Task: estimate the r²SCAN result for Cs$_2$LiPO$_4$ (space group Cmc2$_1$).
Answer: cesium 5p occupation number per atom 5.9, barycentre of the filled part of the Cs 5p band referenced to the valence band edge E$_v$ -6.81 eV, phosphorus 3p occupation number per atom 1.1, barycentre of the filled part of the P 3p band referenced to the valence band edge E$_v$ -4.34 eV, oxygen 2p occupation number per atom 5.2 and barycentre of the filled part of the O 2p band referenced to the valence band edge E$_v$ -2.06 eV

Task: estimate the r²SCAN result for half-Heusler LuNiBi (space group F$\bar{4}$3m).
Answer: bulk/shear modulus ratio 1.59, compressional wave velocity 3.87 km/s, speed of sound (transverse waves) 2.26 km/s, average sound velocity 2.51 km/s, Debye temperature T$_D$ 269 K and minimal lattice thermal conductivity (k$_{min}$) 0.61 W/(m K)

Q: What does r²SCAN give for ordered CoGa$_{0.8}$Al$_{0.2}$ (space group P4/mmm)?
A: The N(E$_F$) is 0.31 per eV per atom.

Task: estimate the r2SCAN+rVV10 result for PdPtTe$_3$ (space group R$\bar{3}$).
Answer: volume 24.7 Å3/atom